Simulation summary

| compound | symmetry | system | method | result |
|---|---|---|---|---|
| Cr3Si-type Nb$_{3}$Sb | - | O at an interstitial site | r²SCAN | interstitial oxygen binding energy 2.32 eV; excess volume of the cell with one added O atom over the pristine cell 10.8 Å3; change in total magnetization of the cell upon insertion of one O atom 0.00 μB |
| SrSnSi$_{5}$N$_{8}$ | Pmn2$_{1}$, no. 31 | - | HSE | total magnetic moment per atom 0.00 μ_B/atom |